Calculated properties

BaMg2Ge2 (#139), Ge_Mg + Mg_Ge antisite pair, charge: 0 by r2SCAN → formation energy of a pair of neighbouring anti-site defects 1.98 eV
CaHfO3 (calcium hafnate) (#148), Ca_Hf + Hf_Ca antisite pair, charge: 0 by r2SCAN → formation energy of a pair of neighbouring anti-site defects 1.76 eV
D023 Pd3In, In_Pd + Pd_In antisite pair, charge: 0 by r2SCAN → formation energy of a pair of neighbouring anti-site defects 0.92 eV
CeAuSn (#186), Au_Sn + Sn_Au antisite pair, charge: 0 by r2SCAN → formation energy of a pair of neighbouring anti-site defects 1.39 eV
YRu2Si2 (#139), Ru_Si + Si_Ru antisite pair, charge: 0 by r2SCAN → formation energy of a pair of neighbouring anti-site defects 3.66 eV
YCu2O4 (#88), Cu_Y + Y_Cu antisite pair, charge: 0 by r2SCAN → formation energy of a pair of neighbouring anti-site defects 3.36 eV
Ir6Sn5B2 (#189), B_Ir + Ir_B antisite pair, charge: 0 by r2SCAN → formation energy of a pair of neighbouring anti-site defects 2.86 eV
clinopyroxene magnesium metagermanate (#15), Ge_Mg + Mg_Ge antisite pair, charge: 0 by r2SCAN → formation energy of a pair of neighbouring anti-site defects 2.24 eV
ordered ZnTe0.5Se0.5 (#115), Te_Zn + Zn_Te antisite pair, charge: 0 by r²SCAN+rVV10 (remark: ends as another defect, in which an exchanged atom lies far from the site that it was given) → formation energy of a pair of neighbouring anti-site defects 4.55 eV
BaMgSi (#129), Mg_Si + Si_Mg antisite pair, charge: 0 by r2SCAN → formation energy of a pair of neighbouring anti-site defects 2.91 eV
VRhAs (#62), Rh–V antisite pair, charge: 0 by r2SCAN → formation energy of a pair of neighbouring anti-site defects 1.53 eV
Pr2Zn6Ge3 (#189), Ge_Zn + Zn_Ge antisite pair, charge: 0 by r2SCAN → formation energy of a pair of neighbouring anti-site defects 0.91 eV
delafossite copper aluminum oxide (#166), Al_Cu + Cu_Al antisite pair, charge: 0 by r2SCAN → formation energy of a pair of neighbouring anti-site defects 5.22 eV
V8N (#136), N–V antisite pair, charge: 0 by r2SCAN (remark: ends as another defect, in which an exchanged atom lies far from the site that it was given) → formation energy of a pair of neighbouring anti-site defects 6.32 eV
Nb2AlC MAX phase (P63/mmc), Al and Nb on each other's sites, charge: 0 by r2SCAN → formation energy of a pair of neighbouring anti-site defects 2.55 eV
PtGe2 (platinum digermanide) (#58), Ge_Pt + Pt_Ge antisite pair, charge: 0 by r2SCAN → formation energy of a pair of neighbouring anti-site defects 2.20 eV
CuInTe2 (copper indium telluride) (#122), Cu_In + In_Cu antisite pair, charge: 0 by r²SCAN+rVV10 → formation energy of a pair of neighbouring anti-site defects 0.72 eV
Ca3Ni4Ga4 (#217), Ga_Ni + Ni_Ga antisite pair, charge: 0 by r2SCAN → formation energy of a pair of neighbouring anti-site defects 1.17 eV
pyrochlore Lu2Ru2O7, Lu_Ru + Ru_Lu antisite pair, charge: 0 by r2SCAN → formation energy of a pair of neighbouring anti-site defects 3.08 eV
γ-sodium ferrite, Fe_Na + Na_Fe antisite pair, charge: 0 by r²SCAN+U → formation energy of a pair of neighbouring anti-site defects 2.20 eV
La2Cu2O5 (#15), Cu_La + La_Cu antisite pair, charge: 0 by r2SCAN (remark: ends as another defect, in which an exchanged atom lies far from the site that it was given) → formation energy of a pair of neighbouring anti-site defects 1.60 eV
Na4Ag2BiP (#38), Ag_Na + Na_Ag antisite pair, charge: 0 by r2SCAN → formation energy of a pair of neighbouring anti-site defects 1.01 eV
BaCu2O2 (I41/amd), Ba and Cu on each other's sites, charge: 0 by r2SCAN (remark: ends as another defect, in which an exchanged atom lies far from the site that it was given) → formation energy of a pair of neighbouring anti-site defects 1.88 eV
Hf7ZrO16 (P1), Hf and Zr on each other's sites, charge: 0 by r2SCAN → formation energy of a pair of neighbouring anti-site defects 0.00 eV
BiS2 (bismuth disulfide) (#12), Bi_S + S_Bi antisite pair, charge: 0 by r²SCAN+rVV10 (remark: ends as another defect, in which an exchanged atom lies far from the site that it was given) → formation energy of a pair of neighbouring anti-site defects 2.34 eV
KLiWO4·H2O (#61), K_Li + Li_K antisite pair, charge: 0 by r2SCAN (remark: ends as another defect, in which an exchanged atom lies far from the site that it was given) → formation energy of a pair of neighbouring anti-site defects 1.78 eV
TiV8 (C2/m), Ti and V on each other's sites, charge: 0 by r2SCAN → formation energy of a pair of neighbouring anti-site defects -0.02 eV
Mo15Se19 (R-3c), Mo and Se on each other's sites, charge: 0 by r2SCAN → formation energy of a pair of neighbouring anti-site defects 4.69 eV
CaNi2O4 (P2/c), Ca and Ni on each other's sites, charge: 0 by r²SCAN+U (remark: ends as another defect, in which an exchanged atom lies far from the site that it was given) → formation energy of a pair of neighbouring anti-site defects 2.36 eV
MgAg2In (#225), In_Mg + Mg_In antisite pair, charge: 0 by r2SCAN → formation energy of a pair of neighbouring anti-site defects 0.57 eV
ScFe6Ga6 (#71), Fe_Ga + Ga_Fe antisite pair, charge: 0 by r2SCAN → formation energy of a pair of neighbouring anti-site defects 0.87 eV
MgNb2S4 (#58), Mg_Nb + Nb_Mg antisite pair, charge: 0 by r2SCAN → formation energy of a pair of neighbouring anti-site defects 3.50 eV